At the PBEsol level, NaAg2 in Fd-3m (at 2.5 GPa) shows a B0 of 71 GPa.